DFT results

| formula | system | theory | remark | core-level O 1s binding energy (from the vacuum level of the adsorbate-free surface, calibrated to one measured line) [eV] | core-level O 1s binding-energy shift (relative to the substrate's own line) [eV] |
|---|---|---|---|---|---|
| a-SiO2 with OH coverage of 4.1 nm⁻² | surface O atom (bonded to H and Si, and to Al of the adsorbate; donating an H bond to O; 0.5 Å below the adsorbate-free surface's top heavy atom) beside the adsorbed product of the step O-H* + AlCl3 → O-AlCl2* + HCl, areal coverage of 0.69 per square nanometer | HSE06 ΔSCF on r2SCAN+rVV10 geometries | its lab check passed, but had no case like this; one small patch, and a learned potential made the glass; the surface is metastable, as it has a lower form; the product may have lower forms | 539.60 | 1.43 |